{"compound": "Zr10Ge7", "space_group": "P-31m", "system": "lattice fixed to that of Zr10Sn7", "method": "GGA-PBEsol", "near-Fermi-level density of states (DOS, window half-width ≈ 0.4 eV) [states/eV per atom]": 0.659}
{"compound": "TaNbC2", "space_group": "P-6", "method": "GGA-PBE", "near-Fermi-level density of states (DOS, window half-width ≈ 0.4 eV) [states/eV per atom]": 0.558}
{"compound": "Ti3W3C5", "space_group": "Cm", "system": "biaxial ε∥ = +1.6%, (001) plane", "method": "optB88-vdW", "near-Fermi-level density of states (DOS, window half-width ≈ 0.4 eV) [states/eV per atom]": 0.374}
{"compound": "Cd4N6ICl", "space_group": "C2", "method": "GGA-PBE", "near-Fermi-level density of states (DOS, window half-width ≈ 0.4 eV) [states/eV per atom]": 0.162}
{"compound": "WRuIr2O8", "space_group": "Cmmm", "system": "+1% biaxial strain in (010), no Poisson relaxation", "method": "r²SCAN", "near-Fermi-level density of states (DOS, window half-width ≈ 0.4 eV) [states/eV per atom]": 0.367}
{"compound": "As4SeO", "space_group": "Pc", "method": "rev-vdW-DF2", "near-Fermi-level density of states (DOS, window half-width ≈ 0.4 eV) [states/eV per atom]": 0.340}
{"compound": "CuO", "system": "ultrathin sheet", "method": "LDA", "near-Fermi-level density of states (DOS, window half-width ≈ 0.4 eV) [states/eV per atom]": 0.487}
{"compound": "W2Sn2S5Te3", "space_group": "P3m1", "system": "biaxial ε∥ = +0.5%, (0001) plane", "method": "LDA", "near-Fermi-level density of states (DOS, window half-width ≈ 0.4 eV) [states/eV per atom]": 0.239}